Within AM05, Hg8S6TeSe (space group Pm) (remark: doubtful: it includes the strain energy of another functional's geometry) is found to have a formation enthalpy of -0.14 eV/atom.